Simulation summary

Formula & Symmetry & System & Theory & Remark & Result \\
\hline
surface step RuH* + H* → Ru* + H2* on the Ru(0001) surface & - & - & optB88-vdW//rev-vdW-DF2 & the same calculation in rev-vdW-DF2 missed its lab check & E_act vs. separately adsorbed reactants 0.59 eV \\
thermal ALD cycle Mo(C6H6)2 / purge / N2O / purge for Mo on Mo(110) & - & doses: 10 Pa for 2 s then 100 Pa for 10 s, with 5 s purges & a mean-field microkinetic model on RPBE//rev-vdW-DF2 (worse than guessing on published processes) & this model missed its lab check; the model has no sink for the precursor's carbon, so any that stays limits growth; saturation is unsure, as dense layers rebuild the surface; unlimited, CVD-like growth from an endless supply of gas, with solid Mo2C favoured; the precursor alone deposits more if its residues can form a compound & net growth per cycle (GPC) of Mo at 300 °C 38 atoms/nm²; net growth per cycle (GPC) of Mo at 400 °C 36 atoms/nm² \\
amorphous In-Ga-Zn oxide (In:Ga:Zn = 5:1:3) & - & In atom (neighbours O at 2.20, 2.23, 2.23, 2.25, 2.30 and 2.44 Å; H at 1.88 Å; nearest metal Zn at 3.08 Å; 1.88 Å from the defect) at interstitial H (charge -1; as H on metal; nearest metals In at 1.9 Å, In at 1.9 Å, In at 2.5 Å, In at 2.8 Å and Zn at 3.3 Å) & LAK on r²SCAN geometries & such values missed their lab check, which had only other elements; a learned potential made the glass; usually not the lowest form at this charge & ¹¹⁵In NQCC (C_Q) -161 MHz; quadrupolar asymmetry 0.42 \\
hydroxylated anatase TiO2(001), with 4.7 terminal OH per nm² & - & surface O atom (bonded to H and Ti, and to In of the adsorbate; donating an H bond to O; level with the adsorbate-free surface's top heavy atom) beside the adsorbed product of the step O-H* + InMe3 → O-InMe2* + CH4, coverage 0.78 per nm² & r²SCAN+rVV10 & the real surface's full reconstruction is left out; the product may have lower forms & O-H bond distance 1.01 angstrom; O-Ti bond distance 1.85 angstrom; oxygen–indium bond distance to the adsorbate 2.29 angstrom; H···A contact length of the donated hydrogen bond (A = O) 1.54 angstrom \\
Cl substituting for Ru at the coincidence interface of RuAl(110) with Si-terminated 3C-SiC(111) & - & one solute atom per 1.64 nm², matched at 13:20 surface cells, rotated by 16.1°, SiC strained by 0.8% and -1.3% & DFT (r2SCAN) & not checked against measurements; an idealized interface, with no sites tried inside the SiC; the host has moments that may be an artifact & bulk-to-free-surface segregation energy of a substitutional solute, bulk RuAl to RuAl fracture surface (negative ⇒ segregation favoured) -4.69 eV \\
orthorhombic Sn5Sr3 & #63 & at the r2SCAN equilibrium geometry, lattice constants ordered b < a < c & PBEsol + Boltzmann transport with a constant relaxation time & the same calculation in r2SCAN missed its lab check on Hall coefficients for a constant mean free path & ordinary Hall coefficient R0 at 295 K in a weak field parallel to a (negative for electron-like carriers) 2.66 ×10⁻¹⁰ m³/C; normal Hall coefficient at 295 K (low field along b, negative for n-type conduction) 0.654 ×10⁻¹⁰ m³/C; initial slope dρ_H/dB of the ordinary Hall resistivity at 295 K for B ∥ c (negative if electron-like) -1.53 ×10⁻¹⁰ m³/C; ordinary ⟨RH⟩ (295 K, B → 0, orientation average) 0.595 ×10⁻¹⁰ m³/C \\
tetragonal Tl2Au & #140 & at the r2SCAN equilibrium geometry & LAK + Boltzmann transport with a constant relaxation time & the same calculation in r2SCAN missed its lab check on Hall coefficients for a constant mean free path & ordinary Hall coefficient R0 at 295 K in a weak field parallel to a (negative for electron-like carriers) -4.30 ×10⁻¹⁰ m³/C; initial slope dρ_H/dB of the ordinary Hall resistivity at 295 K for B ∥ c (negative if electron-like) -0.828 ×10⁻¹⁰ m³/C; ordinary ⟨RH⟩ (295 K, B → 0, orientation average) -3.14 ×10⁻¹⁰ m³/C \\
free-standing (112) slab of tetragonal (P42/nmc) ZrO2 with 8 cation layers & - & indexed with a = 3.6 Å, b = 3.6 Å, c = 5.2 Å, coverage of 1 HCl per 37 Å² on each surface & one-shot HSE06 on r²SCAN+rVV10 orbitals and geometries & not checked against measurements; it may have no barrier to the lower form; sensitive to the arrangement of H; only metastable & ionization energy shift with respect to the bare film (referenced to the bulk band edge, average of both faces) 2.48 eV \\
neutral N atom interacting with a neutral Ge atom in vacuum & - & lowest electronic state found, classical scattering, repulsive part of the potential, vs. center-of-mass energy & scalar-relativistic MP2 & not checked against measurements & momentum transfer cross-section σmt at a collision energy of 100 eV 2.31 Å²; momentum transfer cross-section σmt at a collision energy of 300 eV 1.29 Å²; momentum transfer cross-section σmt at a collision energy of 1000 eV 0.607 Å²; momentum transfer cross-section σmt at a collision energy of 3000 eV 0.266 Å² \\
Si–Ge bond oxidation by peracetic acid in water (SiH2(OH)–GeH3 cluster model of SiGe) & - & 3 additional explicit water molecules, 1 M etchant, stepwise oxidation & PBE0-D3(BJ)/SMD//B3LYP-D4 & this method missed its lab check; in ωB97M-V/SMD it lies below a neighboring minimum, so is no barrier from that side & TS2 free energy vs. free reactants (2 H transfers, 25 °C) 60.2 kJ mol⁻¹ \\
w-AlN & - & O_i center, charge state -2 & DFT (r2SCAN) & such values missed their lab check, which had only other elements & initial-state EB(defective) − EB(pristine) for Al 2p, averaged over 3 atoms 1.8 Å from the defect center -1.19 eV; initial-state EB(defective) − EB(pristine) for Al 2p, averaged over 2 atoms 2.4 Å from the defect center -0.82 eV; defect-induced change in the 2p binding energy of one aluminum atom 2.5 Å from the center of the defect (initial-state model, relative to the perfect crystal) -0.81 eV; initial-state EB(defective) − EB(pristine) for Al 2p, averaged over 3 atoms 3.7 Å from the defect center -1.08 eV; initial-state EB(defective) − EB(pristine) for Al 2p, averaged over 2 atoms 4.1 Å from the defect center -1.22 eV \\
monoclinic ZnGaInO4 & #10 & V_O–V_In center, Ga and Zn ordered in rows, charge 0, spin 1/2, on the In site with 6 O at a mean 2.19 Å and the O site with 3 In and 1 Zn at a mean 2.12 Å, about Cs symmetry, nucleus: Ga with 5 O at 1.86 to 2.22 Å, 4.61 Å from the atom with the most spin, mean of 2 alike & hybrid DFT (HSE06) & the isotropic part lacks core polarization & ⁶⁹Ga principal hyperfine coupling constant (smallest in magnitude) -2.23 MHz; intermediate-magnitude principal value of the ⁶⁹Ga hyperfine tensor -2.96 MHz; gallium-69 hyperfine parameter along the principal axis of strongest coupling -3.05 MHz \\
S-MgCuAl2 & - & (110) single crystal, transport along [1-10], fully diffuse surface scattering (p = 0) & r²SCAN + a Boltzmann size-effect model & not checked against measurements; its bulk resistivity comes from a calculation that missed its lab check & resistivity at 295 K for a film thickness of 5 nm 24.7 micro-ohm cm; resistivity at 295 K for a film thickness of 10 nm 16.7 micro-ohm cm; resistivity at 295 K for a film thickness of 20 nm 12.4 micro-ohm cm \\
amorphous InGaO_x (In/Ga = 2/1) & - & O atom (bonded to 3 In and 1 Ga; to 2 In and 1 Ga without the defect; 2.74 Å from the defect) at an O vacancy holding one H (charge -1; as H on metal; the missing O was bonded to 2 In and 1 Ga; nearest metals In at 1.4 Å, In at 1.9 Å, Ga at 2.2 Å, In at 3.4 Å and In at 3.4 Å) & HSE06 on r²SCAN geometries & such values missed their lab check; a learned potential made the glass; metals trap two of the electrons, and in HSE06 such forms are almost never as stable as charge +1; the sign means little, as η is near 1 & nuclear quadrupole coupling constant C_Q of ¹⁷O 2.87 MHz \\
antipolar orthorhombic (Pbca) HfO2 with Ge on 18.8% of the cation sites & - & stress-free, one quasi-random Hf26Ge6O64 cell & HSE06 on r²SCAN+rVV10 geometries & not checked against measurements & computed energy band gap (counting any defect levels) 5.0 eV \\
gaseous TiH2 & - & - & PBE0-D3(BJ) & - & r(Ti-H) between the central atom and the ligand 1.756 angstrom; q_IAO of the central Ti 0.82 e; Bader charge of the central Ti atom 1.18 e \\